Q: What does HSE give for wolframite-type NiMoO$_4$ (#13) (-0.8% uniaxial strain along [010])?
A: The first-shell Ni bond distance (max.) is 2.099 angstrom and the average strain perpendicular to the loading direction is 0.257 %.